single gas-phase pair of neutral Kr and Ba atoms, lowest electronic state found, head-on collision, by centre-of-mass energy
functional: scalar-relativistic r2SCAN
remark: not checked against measurements
distance of closest approach (at 1 eV): 2.680 Å
distance of closest approach (at 3 eV): 2.352 Å
distance of closest approach (at 10 eV): 1.988 Å
distance of closest approach (at 30 eV): 1.648 Å
distance of closest approach (at 100 eV): 1.275 Å
distance of closest approach (at 300 eV): 0.963 Å

a-Si3N4 surface bearing 4.3 NH2 groups and 4.3 NH groups per nm², reaction [C5H7O2]* + TiCl4 → Cl* + [C5H7O2]TiCl3 at a full inhibitor layer of acetylacetone (enol) (bound by Hacac + NH2* → C5H7O2* + NH3; 3.4 per nm²), 1.16 nm² cell
functional: rev-vdW-DF2//r2SCAN+rVV10
remark: not checked against measurements; a higher saddle may lie on the way; its edge-sharing tetrahedra may be unusually reactive; one patch of a glass that a learned potential made; the slab has a lower form
transition-state energy (relative to the separated reactants): 2.50 eV
activation barrier (from the adsorbed state): 3.42 eV

single gas-phase pair of neutral Cr and As atoms, lowest electronic state found, relative to the separate atoms
functional: scalar-relativistic PBE0
remark: not checked against measurements
interaction energy (0.6 Å apart): 711.4 eV
interaction energy (0.7 Å apart): 428.7 eV
interaction energy (0.8 Å apart): 268.0 eV
interaction energy (0.9 Å apart): 168.2 eV
interaction energy (1 Å apart): 106.0 eV
interaction energy (1.1 Å apart): 67.40 eV

dissociative electron capture by gaseous TaCl3(OH) to give TaCl2(OH) + Cl⁻
functional: B2GP-PLYP-D3(BJ)//ωB97X-D3(BJ)
remark: not checked against measurements; a ground state's spin is unsure
thermochemical threshold energy at 0 K: 0.80 eV

amorphous SiN:H containing 20 at.% hydrogen (modeled as Si44N62H26), one NO molecule, at one cell's bottleneck, centred 1.8 Å from the nearest atom of the undisturbed glass, closest contact O to H 2.03 Å, at the transition state
functional: r2SCAN+rVV10
remark: the glass is a bond-switching model; bonds of the glass change; the search can miss sites where the gas takes an electron or reacts; for the intact gas, which may also react with the glass; the gas reacts beyond the saddle
Bader charge of the molecule: -0.21 e
share of the free molecule's spin that stays on it: 0.90
bond length in the molecule: 1.177 Å
largest displacement of an atom of the glass: 0.70 Å
strain energy of the glass: 1.12 eV

P42/nmc-phase Hf0.5Zr0.5O2 whose cation sites are 6.25% La and whose O sites are 1.56% vacant, the vacancies compensating the dopant, clamped to the polar phase's (001) plane at -1% biaxial strain, in its own lowest orientation, one quasi-random Hf15Zr15La2O63 cell
functional: DFT (LDA)
remark: not checked against measurements
calculated band gap (counting any defect levels): 3.91 eV

amorphous phase of In-Ga-Zn-O with 1:3:2 cation stoichiometry, Zn atom (bonded to 4 O at 1.90 to 2.04 Å), defect-free, quenched sample 5
functional: LAK on r2SCAN geometries
remark: such values missed their lab check; a learned potential made the glass; the sign means little, as η is near 1
quadrupole coupling C_Q of ⁶⁷Zn: 21.0 MHz

a-InGaZnO4 (low density, 5.24 g/cc), Ga atom (neighbours O at 1.83, 1.88 and 1.91 Å; H at 1.58 Å; nearest metal Zn at 2.70 Å; 1.55 Å from the defect) at an O vacancy holding one H (charge +1; as H on metal; the missing O was bonded to 1 In, 1 Ga and 1 Zn; nearest metals Ga at 1.5 Å, Zn at 2.4 Å, In at 3.3 Å, Zn at 3.4 Å and Zn at 3.4 Å)
functional: DFT (r2SCAN)
remark: not checked against measurements; a learned potential made the glass; without the cell's charged background, about 0.2 eV higher per unit of positive charge; with the core hole its sign may differ
initial-state Ga 1s binding-energy shift (relative to its element's mean in the defect-free film): 0.27 eV
initial-state Ga 1s binding-energy shift (relative to the same atom without the defect): 0.44 eV